{"formula": "cubic ordered Ga0.75Al0.25P", "sg": "P-43m", "case": "Gd on the Ga site (Gd_Ga), an ordered alloy", "xc": "r2SCAN", "r_min(Gd–P), charge state q = 0 [Å]": 2.66, "magnitude of the Gd displacement from its lattice site for defect charge 0 [Å]": 0.05}